CuAu-ordered GaInSb2 by PET-OMat-S+D3(BJ) (machine-learned potential) -> energy of mixing from InSb and GaSb in the F-43m structure 14.16 meV/atom